Simulation summary

bare TiN(100) facet, reaction Zr(NMe2)4 → Zr(NMe2)3* + NMe2* (dissociative adsorption), surface cell area 1.16 nm² by RPBE//r2SCAN+rVV10 (remark: not checked against measurements; its electronic state is in doubt) => adsorption energy before reaction (negative if bound) 0.56 eV, ΔE_rxn from the separated reactants to the product 0.92 eV, energy of the product at the best site found, relative to the separated reactants 0.87 eV
o-hafnia (Pca21, No. 29), O self-interstitial paired with the O self-interstitial, charge +1, spin 1/2, about C1 symmetry, nucleus: O with 1 O at 1.32 Å and 2 Hf at 2.15 to 2.18 Å, part of the defect and with the most spin by HSE06 (remark: this charge is never the stable one; the electron may be partly the host's own) => isotropic ¹⁷O HFCC -48.3 MHz, ¹⁷O dipolar hyperfine coupling T (A∥ = a_iso + 2T) -94.7 MHz, net unpaired spin inside the atomic Voronoi polyhedron 0.521 electrons, PAW-sphere s spin population of the atom 0.009 electrons, p-orbital spin population in the atom's PAW sphere 0.453 electrons
a shorted capacitor of polar (Pca21) ZrO2 (001) between Ir(110) electrodes, 8 cation planes thick, fcc Ir strained to fit the film, abrupt single-domain model, polarization counted from cubic fluorite, polarized from bottom to top, with one O moved from the film's outermost layer into the electrode at the bottom interface, one per 80 Å², neutral cell, planes counted from the interface that the polarization points away from by r2SCAN+rVV10 (remark: not checked against measurements) => local density of states at the Fermi energy in cation plane 1 0.044 per eV per cation, local density of states at the Fermi energy in cation plane 2 0.0029 per eV per cation, local density of states at the Fermi energy in cation plane 3 0.00018 per eV per cation, local density of states at the Fermi energy in cation plane 4 1.2e-05 per eV per cation, local density of states at the Fermi energy in cation plane 5 2.5e-05 per eV per cation, local density of states at the Fermi energy in cation plane 6 0.00035 per eV per cation
reaction Mo(CH2CHCH2)Cp(CO)2* → Mo(CH2CCH2)Cp(CO)2* + H* on Mo(321) precovered with 10.8 NH per nm², 1.67 nm² surface supercell by optB88-vdW//rev-vdW-DF2 (remark: the same calculation in rev-vdW-DF2 missed its lab check on clean surfaces' barriers; an adsorbed state may be short-lived; it may split as it lands) => ETS − EIS, with the adsorbed reactant as initial state 1.17 eV
gas-phase conversion of WO2Cl2 to WO2(SiCl3)Cl via silylation by SiHCl3 with release of HCl by CCSD(T)//ωB97X-D3(BJ) (remark: not checked against measurements; its basis overbinds saddles with such heavy atoms, so the barrier is probably too low) => activation enthalpy ΔH‡ at 298 K for the singlet pathway from isolated reactants 180.8 kJ mol⁻¹
single Pt adatom at a close-packed step on the Ta(110) surface by PBEsol => adatom energy at the step bottom relative to the terrace -0.510 eV
reactant complex of the gas-phase ligand exchange Rh(EtCp)(CO)2 + AlH3 → RhH(CO)2 + AlH2(EtCp), singlet spin state by r2SCAN-D4//ωB97X-D3(BJ) (remark: not checked against measurements) => enthalpy relative to the separated reactants at 298 K -74.3 kJ mol⁻¹
the gas-phase protolysis TiF4 + HBr → TiBrF3 + HF by PW6B95-D3(BJ)//ωB97X-D3(BJ) (remark: the same calculation in ωB97M-V missed its lab check on transition metals' reaction enthalpies) => reaction enthalpy ΔHr (298 K) 26.7 kJ mol⁻¹